Computed values

MoSeTe (P-6m2) | PBE (remark: doubtful) | hole mass (harmonic mean over directions): 0.984 m_e
ordered GeS<sub>0.5</sub>Se<sub>0.25</sub>Te<sub>0.25</sub> (Cm, monoclinic), ε_[001] = -1.5%, uniaxial | PBEsol (remark: doubtful: the gap is so narrow that the bands may be inverted) | hole mass (harmonic mean over directions): 0.465 m_e
ordered In<sub>0.25</sub>Ga<sub>0.25</sub>Al<sub>0.5</sub>N (Pm, monoclinic) | PBEsol | hole mass (harmonic mean over directions): 0.550 m_e
LaTeCl (P4/nmm, tetragonal), ε_[110] = -2.4%, uniaxial | r²SCAN | hole mass (harmonic mean over directions): 0.539 m_e | energy relative to the unstrained cell: 5.441 meV/atom | uniaxial stress, positive in tension: -2.542 GPa
Sn<sub>3</sub>PbO<sub>4</sub> (Cm, monoclinic), under an applied pressure of 2 GPa | GLLB-SC (remark: doubtful) | hole mass (harmonic mean over directions): 1.778 m_e
BiSc5Se2Te7, sheet | PBEsol | hole mass (harmonic mean over directions): 0.295 m_e
SnZrSSe<sub>3</sub> (P3m1, trigonal), (0001) in-plane biaxial strain of -1.2% | r²SCAN+D3(BJ) | hole mass (harmonic mean over directions): 0.518 m_e | energy relative to the unstrained cell: 3.459 meV/atom | mean in-plane stress, positive in tension: -1.823 GPa
SnHfSe<sub>4</sub> (P-3m1, trigonal) | GLLB-SC | hole mass (harmonic mean over directions): 0.574 m_e
ordered MoSe<sub>1.5</sub>Te<sub>0.5</sub> (P3m1, trigonal) | PBE+D2 | hole mass (harmonic mean over directions): 1.104 m_e
niobium oxide phosphate (P4/nmm, tetragonal), [001], [100] shear strain component = +4.5% | PBE | hole mass (harmonic mean over directions): 2.181 m_e | energy relative to the unstrained cell: 2.823 meV/atom | shear stress: 1.591 GPa
CuAgCl<sub>2</sub> (P3m1, trigonal), (0001) in-plane biaxial strain of +3.6% | GFN1-xTB (tight binding) (remark: doubtful) | hole mass (harmonic mean over directions): 4.856 m_e
SnTi<sub>2</sub>Ba<sub>3</sub>O<sub>9</sub> (Cmmm, orthorhombic) | PBE (remark: doubtful) | hole mass (harmonic mean over directions): 1.245 m_e
cubic perovskite calcium tin oxide (Pm-3m, cubic) | PBE (remark: doubtful) | hole mass (harmonic mean over directions): 1.021 m_e
c-boron arsenide | PBEsol | hole mass (harmonic mean over directions): 0.229 m_e
titanium orthosilicate (P2, monoclinic), (010) in-plane biaxial strain of +1% | PBE (remark: doubtful) | hole mass (harmonic mean over directions): 2.132 m_e
LiHNb<sub>2</sub>O<sub>6</sub> (R3, rhombohedral) | PBEsol | hole mass (harmonic mean over directions): 1.706 m_e
ordered Mg<sub>0.5</sub>Zn<sub>0.5</sub>Te (P3m1, trigonal), (0001) in-plane biaxial strain of +1.2% | GLLB-SC | hole mass (harmonic mean over directions): 0.381 m_e
ordered SnSe<sub>0.5</sub>Te<sub>0.5</sub> (Pmn2<sub>1</sub>, orthorhombic) | r²SCAN+rVV10 | hole mass (harmonic mean over directions): 0.192 m_e
InCdScO<sub>4</sub> (Imma, orthorhombic) | PBE | hole mass (harmonic mean over directions): 2.349 m_e
cadmium diphosphide (I4<sub>1</sub>22, tetragonal), [110], [001] shear strain component = +4.5% | WC | hole mass (harmonic mean over directions): 0.546 m_e
Cd3ZnSeTe3 (R3m) | LDA | hole mass (harmonic mean over directions): 0.148 m_e
K<sub>6</sub>Si<sub>2</sub>O<sub>7</sub> (P2<sub>1</sub>/c, monoclinic), ε_[010] = +0.8%, uniaxial | LDA (remark: doubtful) | hole mass (harmonic mean over directions): 8.001 m_e
AlIn<sub>5</sub>P<sub>6</sub> (P-4m2, tetragonal), ε_[001] = +2.4%, uniaxial | PBE | hole mass (harmonic mean over directions): 0.139 m_e | energy relative to the unstrained cell: 2.775 meV/atom | uniaxial stress, positive in tension: 1.495 GPa
ordered HfS<sub>1.5</sub>Se<sub>0.5</sub> (P3m1, trigonal) | r²SCAN+rVV10 | hole mass (harmonic mean over directions): 0.329 m_e
SnHfS<sub>4</sub> (P-3m1, trigonal) | r²SCAN+D3(BJ) | hole mass (harmonic mean over directions): 0.918 m_e
AlIn<sub>2</sub>P<sub>2</sub>As (P3m1, trigonal) | PBEsol | hole mass (harmonic mean over directions): 0.144 m_e | shear modulus (Hill average): 33.79 GPa | Young's modulus (Hill average): 87.00 GPa | elastic constant C11: 118.9 GPa | elastic constant C12: 45.09 GPa
Cs2HfI6 (Fm-3m) | r²SCAN (remark: doubtful) | hole mass (harmonic mean over directions): 0.936 m_e
La2YLuO6 (Pm), on the lattice of La2YScO6 | PBE (remark: doubtful) | hole mass (harmonic mean over directions): 2.403 m_e
AlPO4 (P63mc) | PBE+D4 (remark: doubtful) | hole mass (harmonic mean over directions): 1.678 m_e
ordered Ba<sub>0.5</sub>Ca<sub>0.5</sub>SnO<sub>3</sub> (P4/mmm, tetragonal) | PBE+U (remark: doubtful) | hole mass (harmonic mean over directions): 2.132 m_e
pre-perovskite lead titanium oxide, (001) in-plane biaxial strain of +3% | PBEsol | hole mass (harmonic mean over directions): 1.130 m_e | energy relative to the unstrained cell: 5.749 meV/atom | mean in-plane stress, positive in tension: 2.300 GPa
GeS, sheet | PW91 | hole mass (harmonic mean over directions): 0.621 m_e